When SnGe4 (R3m) (at 1.5 GPa) is calculated with r2SCAN, the N(E) within ~0.2 eV of EF is 0.027 states/eV per atom.

We ran optB88-vdW on monoclinic ordered HfTe0.25Se0.75 (C2, #5) (remark: doubtful: it includes the strain energy of another functional's geometry) and found that its enthalpy of mixing ΔH_mix from the I41md end members HfSe and HfTe is 39.18 meV atom⁻¹.

We ran PBEsol on LaYPtPd (Amm2) and found that its E_f is -0.99 eV per atom.

When tetragonal Ru-Pt-Cd compound RuPt2Cd (P4/mmm, #123) is calculated with PET-OMAD-S (machine-learned potential), the Hill shear modulus is 83.71 GPa, the Hill-averaged Young's modulus is 221.4 GPa, the elastic constant C11 is 365.4 GPa, the elastic constant C12 is 112.7 GPa, the elastic constant C13 is 158.2 GPa and the elastic constant C33 is 287.8 GPa.

When trigonal Ba1 Mg1 O8 S2 (P-3m1, #164) is calculated with r2SCAN, the conduction-band effective mass is 0.54 m₀.

We ran HSE12s on 3R-NbSe2 (-1% uniaxial strain along [11-20]) and found that its N(E) within ~0.2 eV of EF is 0.761 states/eV per atom and its mean Fermi speed is 2.796 10⁵ m/s.

When MgCd2S3 (P3m1) (-3% biaxial strain in the (0001) plane) is calculated with r2SCAN+D3(BJ)-ATM, the mean high-frequency relative permittivity is 4.829 and the n_avg (long-wavelength limit, mean over directions) is 2.198.

When trigonal C3 Ge4 Sn1 (P3m1, #156) is calculated with PBEsol (remark: without LO-TO splitting), the maximum zone-center phonon frequency (no LO-TO splitting) is 826 cm⁻¹.